1. orthorhombic HfMoGe (No. 62), (100) surface plane, thickness t = 7.0 Å: HSE12s work function 3.02 eV
2. cubic MoMnFeAl (No. 216), Cu incorporated on the Mn sublattice (Cu_Mn), substitution level 1/8: OFR2 density of states within about 0.4 eV of the Fermi level 0.487 states/eV per atom